DFT results

| Compound | Space group | System | Method | Remark | Result |
|---|---|---|---|---|---|
| Hg2Cu3 | #12 | - | PBEsol | - | heat of formation 0.1 eV per atom |
| VF5 | #9 | - | HSE06+D3(BJ) | - | computed smallest valence-to-conduction band gap at the same k-point 5.311 eV |
| CdHgZn2Se4 | #156 | - | HSE06 | - | lattice constant a 4.180 angstrom; unit cell dimension c 13.82 angstrom; ρ_calc 6.032 g/cm3; nearest-neighbor distance averaged over all atoms 2.538 angstrom; minimum first-shell distance around Cd 2.618 angstrom; longest center-to-vertex distance in the Cd coordination polyhedron 2.646 angstrom |
| RuPd2Al3 | P4/mmm | - | r²SCAN+rVV10 | - | density of states N(E) averaged over approximately EF ± 0.4 eV 0.280 states/eV per atom |
| Li3SiF7 | #8 | - | PBEsol | - | computed smallest valence-to-conduction band gap at the same k-point 7.336 eV |
| AgGeSb | #198 | - | PET-OMAD-S (machine-learned potential) | - | mean atomic volume 22 Å³/atom |
| Cs4TlI4Cl | #79 | uniaxial [100] strain of -1.6% | r2SCAN | - | computed energy gap 4.1 eV |
| Ag2CdSe4 | #88 | at 8 GPa | HSEsol | - | mean atomic volume 20 Å³/atom |
| MoNi3 | Pm-3n | - | BLYP | doubtful: it includes the strain energy of another functional's geometry | ΔE (vs. I4/mmm phase) 6.82 meV per atom |
| RaCaSe2 | #166 | - | PBEsol | - | low-frequency dielectric constant 13 |
| Sc5GaN6 | #47 | - | PBEsol | doubtful: the gap is so narrow that the bands may be inverted | me* 0.20 m₀ |
| K2Li4PSb | #25 | - | HSE06 | - | ρ_calc 2.186 g/cm3; nearest-neighbor distance averaged over all atoms 2.734 angstrom; lattice constant a 4.522 angstrom; b-axis length 6.799 angstrom; unit cell dimension c 6.393 angstrom; average K-site bond length (first coordination sphere) 3.832 angstrom |
| AuTaO3 | #167 | - | SevenNet-l3i5+D3(BJ) (machine-learned potential) | - | heat of formation -1.7 eV per atom |
| ScZr4Al | #65 | - | PET-MAD-S 1.6 (machine-learned potential) | - | lowest optical-branch frequency at the BZ center (negative for an imaginary mode) 82.95 cm⁻¹ |
| Cu2CaSiS3Se | Cm | - | r²SCAN+SOC | - | directional harmonic mean hole mass ⟨1/mh*⟩⁻¹ 0.734 m₀ |
| CaTlSbBr2F4 | #5 | - | r2SCAN | - | average F-site bond length (2 nearest neighbors) 2.222 angstrom |